With DFT-r2SCAN, we obtain for YPdCuGa2 [I-4m2] an imaginary part of the dielectric constant due to interband transitions at 0.5 eV of 73, an imaginary part of the dielectric constant due to interband transitions at 0.75 eV of 45, an imaginary part of the dielectric constant due to interband transitions at 1 eV of 29, an imaginary part of the dielectric constant due to interband transitions at 1.25 eV of 20, an imaginary part of the dielectric constant due to interband transitions at 1.5 eV of 12 and an imaginary part of the dielectric constant due to interband transitions at 2 eV of 4.9.

Calculations on Ca2Mg [P4/mmm] with DFT-r2SCAN yield an imaginary part of the dielectric constant due to interband transitions at 0.5 eV of 57, an imaginary part of the dielectric constant due to interband transitions at 0.75 eV of 22, an imaginary part of the dielectric constant due to interband transitions at 1 eV of 20, an imaginary part of the dielectric constant due to interband transitions at 1.25 eV of 10, an imaginary part of the dielectric constant due to interband transitions at 1.5 eV of 6.7 and an imaginary part of the dielectric constant due to interband transitions at 2 eV of 4.1.

Calculations on monoclinic AgPtCa₂ [P2₁/m] with DFT-r2SCAN yield an imaginary part of the dielectric constant due to interband transitions at 0.5 eV of 35, an imaginary part of the dielectric constant due to interband transitions at 0.75 eV of 21, an imaginary part of the dielectric constant due to interband transitions at 1 eV of 15, an imaginary part of the dielectric constant due to interband transitions at 1.25 eV of 14, an imaginary part of the dielectric constant due to interband transitions at 1.5 eV of 18 and an imaginary part of the dielectric constant due to interband transitions at 2 eV of 16.

Calculations on cubic RuCoP [F4̄3m] with DFT-r2SCAN yield an imaginary part of the dielectric constant due to interband transitions at 3 eV of 11 and an imaginary part of the dielectric constant due to interband transitions at 5 eV of 9.3.